First-principles data

Calculations on Zr3Te (I-4) with r2SCAN meta-GGA yield an elastic modulus C33 of 191.9 GPa, an elastic modulus C44 of 35.35 GPa, a Voigt-Reuss-Hill Poisson ratio ν_VRH of 0.331, a longitudinal acoustic velocity (polycrystalline average) of 4.809 km/s, a polycrystalline shear wave velocity of 2.416 km/s and a Debye temperature from elastic constants of 283.7 K.

With r2SCAN meta-GGA, we obtain for WRu4Ag3 (I4/mmm) an elastic modulus C33 of 249.5 GPa, an elastic modulus C44 of 113.3 GPa, a Voigt-Reuss-Hill Poisson ratio ν_VRH of 0.327, a longitudinal acoustic velocity (polycrystalline average) of 5.014 km/s, a polycrystalline shear wave velocity of 2.542 km/s and a Debye temperature from elastic constants of 343.2 K.